## ordered Sr$_3$Sn$_{0.5}$Si$_{0.5}$O (space group P4/mmm, No. 123), 1:1 superlattice
HSE06 hybrid DFT results
calculated energy gap: 0.24 eV

## Zr$_4$RhAg (space group Cmmm, No. 65)
PET-OMAD-S (machine-learned potential) results
volume per atom: 19.5 Å3/atom